Computed values

compound & space group & case & theory & DOS within ~0.2 eV of E$_{F}$ [states/eV per atom] \\
\hline
monoclinic NbPt$_{2}$Se$_{4}$Te$_{2}$ & C2/m, monoclinic & on the lattice of VPt2Se4Te2 & HSE & 0.681 \\
ε-Cu$_{3}$Sn & Pmmn, orthorhombic & - & LDA (VWN) & 0.266 \\